At the HSE06 level, a N_O-Nb_Hf pair in monoclinic hafnium(IV) oxide (P21/c, No. 14) (charge -1, spin 1/2, on the O site with 4 Hf at a mean 2.20 Å, about C1 symmetry, nucleus: Hf with 6 O at 2.06 to 2.25 Å and 1 N at 2.12 Å, 3.34 Å from the atom with the most spin, mean of 2 alike) (remark: hardly checked against measurements for such a metal; the isotropic part lacks core polarization) shows an isotropic hyperfine coupling constant of ¹⁷⁷Hf of 19.5 MHz and a dipolar ¹⁷⁷Hf hyperfine coupling constant T (A∥ = a_iso + 2T) of -0.46 MHz.